First-principles data

We ran PBE on tetragonal C$_2$Co$_5$Mn$_3$ (space group P4/mbm, no. 127) and found that its magnetization M is 1.40 Bohr magnetons per atom.

When rhombohedral AsErLaP (space group R3m, no. 160) (+0.5% uniaxial strain along [0001]) is calculated with PBE, the magnetization M is 0.71 Bohr magnetons per atom.